Simulation summary

Calculations on BaCuAu [P63/mmc] (wavelength: 633, thickness: 10) with r²SCAN, for the best-conducting or the mean polarisation (remark: above a zero of ε1 at 1.27 eV that is too damped to count) yield an energy ħω_pl of the lowest plasma resonance (highest-conductivity or mean polarisation) of 7.50 eV.